Calculated properties

Within HSE06, C1 N4 Zr5 [Immm, no. 71] (remark: doubtful: it includes the strain energy of another functional's geometry) is found to have a formation energy of -1.71 eV per atom.
Pd5Sn [Cmme] was studied in BEEF-vdW (remark: doubtful: it includes the strain energy of another functional's geometry), where its formation energy equals -0.33 eV per atom.
Ge4Si [I41/amd] was studied in r²SCAN+rVV10+SOC (remark: doubtful: it includes the strain energy of another functional's geometry), where its formation energy equals 0.01 eV per atom.
Within r²SCAN, Ir2 Nb1 [I4₁/amd, no. 141] is found to have a formation energy of -0.65 eV per atom.
Ge1 Sn2 Zr6 [P6̄2m, no. 189] was studied in PBEsol, where its formation energy equals -0.66 eV per atom.
Fe2 Pt1 Re1 [C2/m, no. 12] was studied in PET-OMat-S (machine-learned potential) (remark: not the ground state), where its formation energy equals 0.00 eV per atom.
Within r²SCAN, In3Au6Bi2Sb [Cm] is found to have a formation energy of -0.10 eV per atom.
Within r²SCAN+D3(BJ), Ga4 In2 S3 Te3 [Cm, no. 8] is found to have a formation energy of -0.55 eV per atom.
Within r²SCAN+SOC, Au4 Pt5 [I4/mmm, no. 139] is found to have a formation energy of 0.05 eV per atom.
Within LDA, Al1 Ga1 La4 Ru4 [C2, no. 5] (remark: doubtful: it includes the strain energy of another functional's geometry) is found to have a formation energy of -0.34 eV per atom.
Within PET-MAD-S 1.6 (machine-learned potential), Ag1 B1 C4 P4 [P4̄3m, no. 215] is found to have a formation energy of 0.98 eV per atom.
Within r²SCAN, Ca3 Pd4 Sr1 [P4/mmm, no. 123] is found to have a formation energy of -0.62 eV per atom.
Within PET-MAD-S 1.6+D3(BJ) (machine-learned potential), Bi2 S1 Se1 Te1 [C2/m, no. 12] is found to have a formation energy of -0.43 eV per atom.
Within MS0, Ir5 Ta1 [Cmmm, no. 65] (remark: doubtful: it includes the strain energy of another functional's geometry) is found to have a formation energy of -0.41 eV per atom.
Cu1 F8 Fe2 Sr1 [Cmmm, no. 65] was studied in r²SCAN (remark: doubtful: it includes the strain energy of another functional's geometry), where its formation energy equals -2.68 eV per atom.
Au5CuSn6 [P-31m] was studied in optB88-vdW (remark: doubtful: it includes the strain energy of another functional's geometry), where its formation energy equals -0.03 eV per atom.
Within LAK, Ca3 Sn5 [Cmcm, no. 63] (remark: doubtful: it includes the strain energy of another functional's geometry) is found to have a formation energy of -0.36 eV per atom.
Ge2PtSe2Te2 [C2/m] was studied in r²SCAN+rVV10 (remark: doubtful: it includes the strain energy of another functional's geometry), where its formation energy equals -0.29 eV per atom.
Within SevenNet-l3i5 (machine-learned potential), Au2 Bi1 Y2 [P4/mbm, no. 127] is found to have a formation energy of -0.81 eV per atom.
Within HSE06, Ga2 Se1 Si1 [I4̄2d, no. 122] is found to have a formation energy of -0.31 eV per atom.
Within rVV10, Hf3ZrSeTe7 [Cm] is found to have a formation energy of -0.84 eV per atom.
Bi4 Cd3 Mg1 Na2 Rb2 [Fmm2, no. 42] was studied in PET-MAD-S 1.6 (machine-learned potential), where its formation energy equals -0.42 eV per atom.
TaAu5 [Amm2] was studied in r²SCAN, where its formation energy equals 0.03 eV per atom.
S3 Sn1 Sr2 [C2/c, no. 15] was studied in PBEsol, where its formation energy equals -1.60 eV per atom.